DFT results

Crystal & Symmetry & Case & measured & Theory & Remark & Result \\
\hline
WCu4 & #6 & O_i^× center, 30-atom cell & - & HSEsol & - & average DOS within approximately ±0.4 eV of the Fermi level 0.351 states/eV per atom \\
ScInS2 & P63/mmc & - & - & PBEsol & - & single-crystal elastic constant C33 118.4 GPa; single-crystal elastic constant C44 30.17 GPa; Hill-averaged Poisson ratio 0.246; polycrystalline longitudinal sound velocity 4.768 km s⁻¹; speed of sound (shear waves, polycrystal) 2.769 km s⁻¹; θD from the mean sound velocity 329.2 K \\
YPt2Cu & P4/mmm & neutral H interstitial, 32-atom cell & - & PBEsol & - & average DOS within approximately ±0.4 eV of the Fermi level 0.202 states/eV per atom \\
PdSbF6 & #225 & - & - & PET-MAD-S 1.6 (machine-learned potential) & - & bulk modulus B0 48 GPa \\
Hf2MoO6 & C2/m & - & - & PBEsol+DMFT & - & largest screened d-shell local moment in the paramagnetic phase 1.769 Bohr magnetons; instantaneous d-shell moment (maximum over sites) 2.175 Bohr magnetons \\
Cd5Hg2Se7 & #1 & Hg_Se^× center (site 5 of 7), 28-atom cell & - & SCAN0 & doubtful & calculated largest gap near EF 0.954 eV \\
Sc2BiSbO8 & Cmmm & (010) surface, 3.5 Å film & - & HSE06 & - & electron affinity 4.91 eV \\
Ba2LaRuO6 & R-3 & Se substituting for Ru, 1 in 4 & - & r2SCAN & not the ground state & total spin magnetic moment of the cell 8 Bohr magnetons; highest spin magnetic moment among all atomic sites 1.650 Bohr magnetons \\
MnCo5Al4 & #123 & Va_Al^× center (site 2 of 2), 40-atom cell & - & r2SCAN & - & average DOS within approximately ±0.4 eV of the Fermi level 0.524 states/eV per atom; near-EF spin polarization 24.68 %; highest spin magnetic moment among all atomic sites 3.212 Bohr magnetons \\
LaPdGa2Si & Imm2 & (100) surface, 6.3 Å film & - & r2SCAN & - & average nearest-neighbor distance 2.629 Å; film thickness (nucleus to nucleus) 4.712 Å; min. internuclear distance 2.408 Å \\
HfTi2SiO8 & #35 & Fe_Ti center (site 2 of 2), 1 in 4 & - & r2SCAN+rVV10 & - & total spin magnetic moment of the cell 4 Bohr magnetons; highest spin magnetic moment among all atomic sites 3.212 Bohr magnetons \\
SrAg2GaSn(010) slab & #44 & 9.0 Å film & - & vdW-DF3-opt2 & - & work function φ 3.91 eV \\
CaSc2Zn9(100) slab & #12 & 4.3 Å film & - & r2SCAN & - & average nearest-neighbor distance 2.603 Å; film thickness (nucleus to nucleus) 2.968 Å; min. internuclear distance 2.476 Å \\
K2GeF6 & Fm-3m & - & K2GeF6 (P-3m1): formation enthalpy = -2603 kJ/mol (298 K) & SevenNet-l3i5 (machine-learned potential) & - & formation energy per atom -2.80 eV per atom \\
CoC4N2H8O4 & #12 & - & - & rVV10 & - & formation energy per atom -0.59 eV per atom \\
Ti2Cr2C3(001) slab & #12 & 4.8 Å film & - & SevenNet-0 (machine-learned potential) & - & surface formation energy 1.91 J m⁻² \\
NaAlPb2O6 & #146 & Va_Pb^× center (site 1 of 2), 40-atom cell, from the pure elements & - & r2SCAN & - & defect formation enthalpy ΔHf 8.14 eV \\
Pb4S3Te & #65 & As_S center (site 2 of 2), 1 in 12 & - & r2SCAN & doubtful & total spin magnetic moment of the cell 0.273 Bohr magnetons; highest spin magnetic moment among all atomic sites 0.046 Bohr magnetons \\
HfGeN2O & #8 & C_N center (next to 2 Ge and 1 Hf), 1 in 14 & - & PBEsol & doubtful: it relaxed to a cell whose proportions differ from the given one's by over 8% & total spin magnetic moment of the cell 1 Bohr magnetons; highest spin magnetic moment among all atomic sites 0.508 Bohr magnetons \\
BaVS3 & Cmc21 & (110) surface, 11.5 Å film & - & PBEsol & - & surface formation energy 0.34 J m⁻² \\
PdCo3SiGe3(010) slab & #8 & 8.9 Å film & - & SevenNet-l3i5 (machine-learned potential) & doubtful: the cell's symmetry or starting geometry may have kept it from a lower structure & surface formation energy 1.20 J m⁻² \\
In3Al3PAs5 & Pm & Te substituting for As (site 3 of 5), 1 in 10 & - & r2SCAN & - & lattice parameter a 7.232 Å; cell length b 4.156 Å; c-axis lattice parameter 10.31 Å; ⟨dNN⟩ (dopant site, 4-fold coordination) 2.813 Å; ΔV/V (per-atom volumes) 2.866 % \\
Ti2Al3 & - & film, in (100) orientation,, about 8 Å thick ({110} on the underlying cubic axes), with Si for the outermost Al & - & HISS & - & calculated Eg 0.00 eV \\
Pd5AgZn4(101) slab & #123 & 11.4 Å film & - & HSE06 & doubtful & work function φ 4.03 eV \\